Simulation summary

We ran r2SCAN on HSE06 geometries on Sc on Si's site next to interstitial F in 4H-SiC (P63mc) (4H polytype, charge -1, spin 1/2, on the quasi-cubic site of Si, about C1 symmetry, nucleus: Si with 4 C at 1.87 to 1.91 Å, 1.89 Å from the atom with the most spin) (remark: this charge is never the stable one) and found that its net unpaired spin inside the atomic Voronoi polyhedron is -0.002 electrons.
When a pair made of substitutional gold and substitutional sulfur in diamond cubic Si (Fd-3m, #227) (charge +1, spin 1, about C3v symmetry, nucleus: Si with 4 Si at 2.34 to 2.36 Å, 3.85 Å from the atom with the most spin, mean of 6 alike) is calculated with HSE06 (remark: the ground state is unsure), the net unpaired spin inside the atomic Voronoi polyhedron is 0.043 electrons, the net s-electron spin within the atom's projector augmented-wave sphere is 0.002 electrons, the PAW-sphere p spin population of the atom is 0.011 electrons and the d-projected spin magnetization within the atom's PAW sphere is 0.004 electrons.
When Si on Hf's site next to Y on Hf's site in HfO2 (Pca21) (charge 0, spin 1/2, about C1 symmetry, nucleus: Hf with 7 O at 1.99 to 2.24 Å, 1.99 Å from the atom with the most spin) is calculated with r2SCAN on HSE06 geometries (remark: a lower, rearranged state exists; the electron may be partly the host's own), the net unpaired spin inside the atomic Voronoi polyhedron is -0.013 electrons.